bare (111)-oriented iridium surface, Sn atom (in Cl3Sn; bonded to 3 Cl, and to Ir of the surface) of reacted SnCl4 (split into Cl3Sn (on Ir) and Cl (on Ir)), surface concentration Γ = 0.98 nm⁻² by r²SCAN+rVV10 (remark: other products may be lower) -> distance from Sn to its nearest bonded Cl neighbour 2.61 Å, largest bonded Sn–Cl distance 2.81 Å, length of the Sn-Ir bond to the substrate 2.64 Å, Δz above the uppermost heavy atom of the adsorbate-free surface 2.6 Å